Simulation summary

harmonic transition-state theory on r²SCAN+rVV10//rev-vdW-DF2 predicts that MoOCl4* → MoCl4* + O* on Mo(110) precovered with 10.7 H/nm² (1.12 nm² cell) (remark: the same calculation in rev-vdW-DF2 missed its lab check on clean surfaces' barriers; the layer rearranges into a higher form than its reference, and a lower one may exist; no saddle, as the path falls straight to the products; may be too fast, as any rise to the separated fragments isn't counted) has a log10 of the reaction probability per collision from the gas (300 °C, if the layer doesn't block it) of 0.0.